DFT results

We ran Tersoff (force field) on SiGe (space group Fmmm) (-1% biaxial strain in the (001) plane) and found that its ΔE vs. the undeformed cell is 2.163 meV/atom and its mean in-plane stress (negative in compression) is -1.545 GPa.
When Co₅Ga (space group Cmmm) is calculated with DFT (PBEsol), the theoretical bandgap energy is 0.0 eV.
We ran B3PW91 on ordered Cs₀.₅K₀.₅AgO₂ (space group C2) ((001)-plane biaxial strain: -3%, cell clamped out of plane) and found that its theoretical min. direct gap is 3.363 eV.
When Ag₃FO₄S (space group P4̄3m) (under uniaxial strain of -2% in the [110] direction) is calculated with HSE06 hybrid DFT, the theoretical min. direct gap is 3.742 eV, the ΔE vs. the undeformed cell is 0.389 meV/atom and the tension-positive uniaxial stress is -0.442 GPa.
We ran DFT (PBEsol) on Ru₄Ti (space group I4/m) and found that its volume is 14 Å³ per atom.
When CdS₄Te₂Zn₅ (space group Cm) is calculated with AK13, the conduction-band effective mass is 0.25 m₀.
We ran r2SCAN meta-GGA on AlBP₂ (space group Pmc2₁) and found that its theoretical bandgap energy is 0.7 eV.
When AgCu₂Ni (space group I4̄m2) is calculated with HISS (remark: without LO-TO splitting), the highest phonon wavenumber at q = 0 (without LO–TO splitting) is 231 1/cm.
We ran vdW-DF-C09 on C (space group R-3m) (+1.2% uniaxial strain along [0001]) (remark: doubtful: the k-mesh, or the interpolation on it, may be too coarse; without LO-TO splitting) and found that its highest phonon wavenumber at q = 0 (without LO–TO splitting) is 1609 1/cm. In experiments on unstrained C (diamond, Fd-3m), the highest zone-centre phonon is 1332 cm⁻¹ (single crystal, Raman).
We ran DFT-LDA on rhombohedral BiAlO3 (space group R3c) and found that its volume is 11 Å³ per atom.
When chalcopyrite AgInS₂ (space group I4̄2d) is calculated with HSE06 hybrid DFT, the ΔH_f is -0.6 eV atom⁻¹.
We ran r2SCAN meta-GGA on LaNS₂Sc₂ (space group P3̄m1) and found that its wavenumber of the lowest-lying optical phonon at the Brillouin zone centre (negative if imaginary) is 104.2 1/cm.